When an ordered monolayer of the carboxylic acid C13H26O2 (R-COOH → RCOO* + ½ H2, R = dodecyl) on unmodified copper (100) (3.94 molecules per nm², 1 per cell) is calculated with rev-vdW-DF2 (remark: this kind of calculation missed its lab check; such tilts were far too large), the tilt of the tails from the surface normal is 48 degrees.